First-principles data

At the MACE-MPA-0+D3(BJ) (machine-learned potential) level, Ca3LuNP2 in Immm shows a formation energy of -1.32 eV per atom.
At the DFT-PBEsol level, Ca3Ni7SiGe in #166 (R-3m order with 100% unlike pairs) shows a longitudinal speed of sound in a polycrystal of 5.529 km/s, a transverse speed of sound in a polycrystal of 3.026 km/s and an elastic Debye temperature of 411.5 K.
According to HSE06+D3(BJ), Ti3SeTe5 in #156 has a density of states within about 0.2 eV of the Fermi level of 0.265 states/eV per atom.
At the DFT-HSE06 level, Sc5Zn4Al in #123 shows an elastic constant C33 of 112.2 GPa, an elastic constant C44 of 82.36 GPa, a Poisson's ratio (Hill average) of 0.225, a longitudinal speed of sound in a polycrystal of 5.774 km/s, a transverse speed of sound in a polycrystal of 3.441 km/s and an elastic Debye temperature of 425.5 K.
According to MS-PBEl, HfCu4Zn in #216 (-0.5% uniaxial strain along [110]) has a calculated band gap of 0.00 eV.
At the LAK level, Fr2TeCl6 in #225 (+2.4% biaxial strain in the (110) plane) (remark: doubtful) shows an electron effective mass of 0.68 electron masses.
At the HISS level, Au7Ni in #139 shows a calculated band gap of 0.00 eV.
According to DFT-HSE06, famatinite Cu3SbS4 (-0.5% uniaxial strain along [001]) (remark: doubtful) has a calculated smallest direct gap of 0.465 eV. When unstrained Cu3SbS4 (famatinite, I-42m) is measured, the band gap is 0.74 eV (298 K).
At the DFT-PBEsol level, Cs2N3Cl in #127 shows a static dielectric constant of 7.7.
At the PET-OMat-S (machine-learned potential) level, HgCdTeSe in P4/mmm shows a bulk modulus of 52 GPa.
According to MACE-MPA-0 (machine-learned potential), ordered TiIn0.8Ga0.2 in #123 has a formation energy of -0.22 eV per atom.
At the PET-OMat-S+D3(BJ) (machine-learned potential) level, ordered Hf0.25Zr0.75S0.75Se1.25 in #8 (at 4 GPa) shows a volume of 21.6 Å³ per atom.
According to r2SCAN+rVV10, CeNiMg in #189 has a density of states within about 0.2 eV of the Fermi level of 1.421 states/eV per atom.
According to HSEsol, tetragonal rutile VO2 has a magnetic moment of 0.33 μB per atom.
At the PBEsol+DMFT level, VO in R-3m (started as R-3m) shows a largest lasting moment of a d shell in the paramagnet of 0.522 μB, a largest instantaneous moment of a d shell of 1.785 μB and a mass enhancement of the quasiparticles of 1.868.
According to rev-vdW-DF2, Sn2PSe2 in #166 has a volume of 24.5 Å³ per atom.